Calculated properties

r²SCAN+D3(BJ)-ATM predicts that a $\mathrm{P_{Hg}}$ (q = 0) center in HgP$_4$ in P2$_1$/c, no. 14 (supercell of 40 atoms) has a calculated widest DOS gap near the Fermi level E$_F$ of 0.423 eV and a calculated gap between the highest occupied and lowest unoccupied levels of 0.288 eV.
DFT-HSE06 predicts that BiSbSeTe$_2$ in Pm, no. 6 has a calculated lowest direct bandgap of 0.370 eV.
PBE+D3(BJ) gives a sheet of GeS2 in P42/nmc (1 layer) an EA of 4.17 eV.
DFT (LDA) gives a sheet of orthorhombic GeS in Pnma (1 layer) (remark: doubtful) a m$_h$* (harmonic average over directions) of 0.769 m₀.